DFT results

Q: What does HSE06 give for a N–O defect pair (Nᵢ–Oᵢ) in Si-I (charge 0, spin 1/2, about Cs symmetry, nucleus: Si with 4 Si at 2.36 to 2.43 Å, 5.63 Å from the atom with the most spin) (remark: this charge is never the stable one; the isotropic part lacks core polarization)?
A: The smallest-magnitude principal value of the ²⁹Si hyperfine tensor is -79.6 MHz, the intermediate-magnitude principal value of the ²⁹Si hyperfine tensor is -80.3 MHz and the largest-magnitude principal value of the ²⁹Si hyperfine tensor is -97.0 MHz.

Q: What does HSE06 give for a carbon–silicon divacancy (Vac_{C}–Vac_{Si}) in 4H-SiC in P6₃mc, hexagonal (4H polytype, charge -3, spin 1/2, on the hexagonal site of C and the quasi-cubic site of Si, about Cs symmetry, nucleus: Si with 3 C at 1.90 to 1.95 Å, 3.06 Å from the atom with the most spin, mean of 2 alike) (remark: the isotropic part lacks core polarization)?
A: The smallest-magnitude principal value of the ²⁹Si hyperfine tensor is -48.5 MHz, the intermediate-magnitude principal value of the ²⁹Si hyperfine tensor is -52.6 MHz and the largest-magnitude principal value of the ²⁹Si hyperfine tensor is -79.8 MHz.